{"compound": "AlIr2Mg", "space_group": "P4/mmm", "method": "r²SCAN", "net spin moment [μ_B/atom]": 0.00}
{"compound": "LaLiS2", "space_group": "Fd-3m", "method": "r²SCAN", "net spin moment [μ_B/atom]": 0.00}